DFT-PBE gives TiS (space group R3̄m) a lattice constant a of 3.447 Å, a cell parameter along the c axis of 26.67 Å, a D_calc of 4.354 g/cm³, an average nearest-neighbor distance of 2.435 Å and a minimum pair distance r_min around Ti sites of 2.372 Å. In the lab, it shows a = 3.42, c = 26.5 Å (TiS (R9,9) type). In the lab, TiS (P63/mmc) shows a density of 4.46 g/cm³.

DFT-PBE gives AgCu₃Ni₂Sn₂ (space group Amm2) ((010) in-plane biaxial strain of -3%) a lattice constant a of 4.259 Å, a cell length b of 6.032 Å, a cell parameter along the c axis of 9.182 Å, a D_calc of 9.198 g/cm³, an average nearest-neighbor distance of 2.603 Å and a shortest center-to-vertex distance in the Sn coordination polyhedron of 2.609 Å.

PBE+D3(BJ) gives Bi2Sb2S3Te3 (space group Cm) a lattice constant a of 20.00 Å, a cell length b of 4.156 Å, a cell parameter along the c axis of 7.086 Å, a D_calc of 6.537 g/cm³, an average nearest-neighbor distance of 2.777 Å and a conventional-cell β of 100.3 deg.

DFT-PBE predicts that Sc₇InN₈ (space group C2/m) (uniaxial strain ε = +2.25% along [010]) has a lattice constant a of 10.12 Å, a cell length b of 4.641 Å, a cell parameter along the c axis of 9.041 Å, a D_calc of 4.736 g/cm³, an average nearest-neighbor distance of 2.229 Å and a shortest center-to-vertex distance in the Sc coordination polyhedron of 2.189 Å.